Computed values

Compound & Symmetry & Method & Remark & Result \\
\hline
YBiSe3 & R3m & r2SCAN+rVV10 & - & average Bader charge of Y 1.93 e; average Bader charge of Bi 1.11 e; average Bader charge of Se -1.01 e \\
MnTa4C2S4 & P2/m & DFT (r2SCAN) & - & nearest-neighbour Ta–C distance 2.19 angstrom; nearest-neighbour Mn–S distance 2.50 angstrom \\
C22H26CdN4O6 & C2 & r2SCAN+rVV10 & - & 46 component of the elastic stiffness tensor in Voigt notation 1.3 GPa \\
La2IrTe & R-3m & r2SCAN+rVV10 & - & calculated SOC-corrected band gap 0.00 eV \\
LaIrGa5 & P4/mmm & DFT (r2SCAN) & metallic, and in good metals electrons carry most of the heat & K/G 1.65; longitudinal speed of sound 4.48 km/s; S-wave velocity VS 2.59 km/s; mean sound velocity vm 2.88 km/s; θD 318 K; κL,min 0.74 W/(m·K) \\
Ru2Sn3 & P-4c2 & DFT (r2SCAN) & - & absorption cross section per unit volume of a small sphere in water from 400 to 700 nm 9.1 μm²/μm³; absorption cross section per unit volume of a small sphere in water from 700 to 1350 nm 2.2 μm²/μm³ \\
C13H17N3O4 & P-1 & r2SCAN+rVV10 & - & average QTAIM atomic volume of C 8.1 Å3; average QTAIM atomic volume of H 5.6 Å3; average QTAIM atomic volume of O 17.8 Å3; average QTAIM atomic volume of N 10.3 Å3 \\
CoTiWO6 & P-31c & r2SCAN+U & - & highest spin moment in any atom-centred sphere 2.65 Bohr magnetons; average spin splitting within 1 eV below the valence band maximum 0.009 eV; average spin splitting within 1 eV above the conduction band minimum 0.011 eV; E(best non-AM order) − E(best AM order) 1.1 meV per magnetic atom \\